DFT results

compound	space group	functional	result
Sr5La19Bi3S29	No. 1	r2SCAN	signed distance to the hull of all other phases (positive above) 40 meV/atom
Ag4Cd4Ga3AlTe6Se6	No. 1	r2SCAN	signed distance to the hull of all other phases (positive above) 24 meV/atom; cohesion energy 2.89 eV atom⁻¹